GGA-PBEsol run on VZn3 (space group Pm-3m), Cr(V) defect, 1 in 8 (remark: doubtful) finished: maximum local spin moment = 0.975 Bohr magnetons
SevenNet-0 (machine-learned potential) run on ZnO (space group F-43m), (110) surface, 6.5 Å film finished: surface energy = 0.86 J m-2
GGA-PBEsol run on CoNi2Cu2 (space group I4/mmm) finished: unit cell dimension a = 2.449 Å, unit-cell edge length c = 17.95 Å, calculated density = 9.362 g/cc, average nearest-neighbor distance = 2.440 Å, shortest interatomic distance = 2.427 Å
GGA-PBE run on TaNbW2S8, Cl(S) defect (next to 1 Nb, 1 Ta and 1 W) in a sheet, 1 in 24 (remark: doubtful) finished: electron work function = 5.70 eV
CHGNet 0.3.0 (machine-learned potential) run on rutile SnO2(100) (space group P42/mnm), 9.5 Å film finished: surface energy = 0.94 J m-2
GGA-PBEsol run on zinc-blende GaAs, Pb(Ga) defect, 1 in 16 finished: unit cell dimension a = 5.745 Å, average nearest-neighbor distance at the 4-coordinate dopant site = 2.722 Å, relative variation of the volume per atom = 2.920 %
GGA-PBEsol run on thenardite (Na2SO4), (001) facet, 15.4 Å film finished: electron affinity = 2.11 eV
GGA-PBE run on HfMoSi(010) (space group Pnma), 6.9 Å film (remark: doubtful: it includes the strain energy of another functional's geometry) finished: surface energy = 2.58 J m-2